Computed values

At the r²SCAN level, SrAg4Al4 (I4/m, tetragonal) shows a field gradient Vzz (Sr) of 5.42 ×10²¹ V/m², a field gradient's asymmetry (Sr) of 0.00, a quadrupole coupling size (Sr) of 40.0 MHz, a highest NQR line (Sr) of 6.66 MHz, a field gradient Vzz (Ag) of 12.1 ×10²¹ V/m² and a field gradient's asymmetry (Ag) of 0.16.
At the r²SCAN+rVV10 level, C18H15AlCl3P (P-1, triclinic) shows a field gradient Vzz (Al) of 0.99 ×10²¹ V/m², a field gradient's asymmetry (Al) of 0.71, a quadrupole coupling size (Al) of 3.51 MHz, a highest NQR line (Al) of 0.975 MHz, a field gradient Vzz (P) of -6.94 ×10²¹ V/m² and a field gradient's asymmetry (P) of 0.04.
At the r²SCAN level, Sr2GaTiO6 (Fm-3m) shows a field gradient Vzz (Sr) of 0.00 ×10²¹ V/m², a field gradient Vzz (Ga) of 0.00 ×10²¹ V/m², a field gradient Vzz (Ti) of 0.00 ×10²¹ V/m², a field gradient Vzz (O) of 1.69 ×10²¹ V/m², a field gradient's asymmetry (O) of 0.00 and a quadrupole coupling size (O) of 1.05 MHz.
According to r²SCAN, BaZrIr (P4/nmm, tetragonal) has a field gradient Vzz (Ba) of -1.90 ×10²¹ V/m², a field gradient's asymmetry (Ba) of 0.00, a quadrupole coupling size (Ba) of 10.8 MHz, a highest NQR line (Ba) of 5.42 MHz, a field gradient Vzz (Zr) of 7.38 ×10²¹ V/m² and a field gradient's asymmetry (Zr) of 0.00.
At the r²SCAN level, Au5Ga2Al2 (P-1, triclinic) shows a field gradient Vzz (Ga) of 6.68 ×10²¹ V/m², a field gradient's asymmetry (Ga) of 0.26, a quadrupole coupling size (Ga) of 27.6 MHz, a highest NQR line (Ga) of 14.0 MHz, a field gradient Vzz (Al) of 2.23 ×10²¹ V/m² and a field gradient's asymmetry (Al) of 0.43.
At the r²SCAN+rVV10 level, Ba2BN2Br (R-3m) shows a field gradient Vzz (Br) of 0.78 ×10²¹ V/m², a field gradient's asymmetry (Br) of 0.00, a quadrupole coupling size (Br) of 5.85 MHz and a highest NQR line (Br) of 2.93 MHz.
According to r²SCAN, LaTiOSe2 (C2/m, monoclinic) has a field gradient Vzz (La) of 10.7 ×10²¹ V/m², a field gradient's asymmetry (La) of 0.14, a quadrupole coupling size (La) of 53.1 MHz, a highest NQR line (La) of 11.3 MHz, a field gradient Vzz (O) of 0.50 ×10²¹ V/m² and a field gradient's asymmetry (O) of 0.70.
At the r²SCAN+U level, MnPd3O6 (Cmmm, orthorhombic) shows a field gradient Vzz (Mn) of 5.16 ×10²¹ V/m², a field gradient's asymmetry (Mn) of 0.77, a quadrupole coupling size (Mn) of 41.2 MHz and a highest NQR line (Mn) of 11.3 MHz.
At the r²SCAN+rVV10 level, Rb2Tl2SnBr6 (C2/m) shows a field gradient Vzz (Sn) of 0.40 ×10²¹ V/m² and a field gradient's asymmetry (Sn) of 0.07.
At the r²SCAN level, θ-TaN (P-6m2, hexagonal) shows a field gradient Vzz (Ta) of 4.26 ×10²¹ V/m², a field gradient's asymmetry (Ta) of 0.00, a quadrupole coupling size (Ta) of 326 MHz, a highest NQR line (Ta) of 69.9 MHz, a field gradient Vzz (N) of 0.10 ×10²¹ V/m² and a field gradient's asymmetry (N) of 0.00.
According to r²SCAN+U, CeVF6 (C2/m, monoclinic) has a field gradient Vzz (V) of 8.49 ×10²¹ V/m², a field gradient's asymmetry (V) of 0.05, a quadrupole coupling size (V) of 10.7 MHz and a highest NQR line (V) of 2.29 MHz.
At the r²SCAN+rVV10 level, MgSb2F12 (C2, monoclinic) shows a field gradient Vzz (Mg) of -0.30 ×10²¹ V/m², a field gradient's asymmetry (Mg) of 0.05, a quadrupole coupling size (Mg) of 1.44 MHz, a highest NQR line (Mg) of 0.432 MHz, a field gradient Vzz (Sb) of 5.88 ×10²¹ V/m² and a field gradient's asymmetry (Sb) of 0.22.